Simulation summary

DFT (LDA) run on ordered Ga₀.₂₅Al₀.₇₅N [Pm], Pm-ordered, unlike-pair fraction 38% (remark: doubtful: it includes the strain energy of another functional's geometry) finished: energy relative to the Pm order with 33% unlike pairs = -0.784 meV/atom